Compound, Symmetry, System, Method, IP [eV]
TlHBr2(100) surface, "I4/mcm, tetragonal", 11.0 Å film, TASK, 6.7